Computed values

| Formula | Space group | Method | Result |
|---|---|---|---|
| ScAuSn | P63/mmc | MACE-MPA-0 (machine-learned potential) | Voigt–Reuss–Hill shear modulus 41.88 GPa; polycrystalline Young's modulus (Hill) 109.9 GPa; elastic stiffness c11 167.9 GPa; elastic stiffness c12 98.57 GPa; elastic stiffness c13 58.72 GPa; elastic stiffness c33 130.9 GPa |
| KRhO2 | R-3m | GGA-PBEsol | Voigt–Reuss–Hill shear modulus 73.19 GPa; polycrystalline Young's modulus (Hill) 184.8 GPa; elastic stiffness c11 280.1 GPa; elastic stiffness c12 80.81 GPa; elastic stiffness c13 72.38 GPa |